Computed values

BaMn2Bi2 (P-3m1) by SCAN (remark: not the ground state; doubtful: it includes the strain energy of another functional's geometry) -> formation energy -0.37 eV per atom
β-SbO2 (C2/c) by r2SCAN -> formation energy -1.50 eV per atom; vs lab value: Sb2O4 (phase not stated): formation enthalpy = -213 kcal/mol (298 K)
tetragonal MgTaCu<sub>2</sub> (P4/mmm) by LDA (remark: doubtful: it includes the strain energy of another functional's geometry) -> formation energy 0.05 eV per atom
trigonal GaInAsBi (P3m1) by HSE06 (remark: doubtful: it includes the strain energy of another functional's geometry) -> formation energy -0.18 eV per atom
monoclinic Rb<sub>4</sub>H<sub>2</sub>O<sub>2</sub>BrCl (Pm) by r2SCAN -> formation energy -1.70 eV per atom
tetragonal HfTi<sub>2</sub>Ru<sub>3</sub> (P4/mmm) by HSE06 -> formation energy -0.98 eV per atom
tetragonal ZrSi<sub>3</sub>C<sub>4</sub> (P-4m2) by LDA -> formation energy -0.06 eV per atom
tetragonal YPt<sub>4</sub>CuGa<sub>2</sub> (P4/mmm) by PBEsol -> formation energy -0.65 eV per atom